Calculations on K₂CaBr₄ (I4/mmm, #139) with DFT (PBEsol) yield a mean electron mass of 0.38 m_e. With LAK, we obtain for Sr₂TeSe₂ (I4/mmm, #139) (4 GPa) a mean electron mass of 0.34 m_e.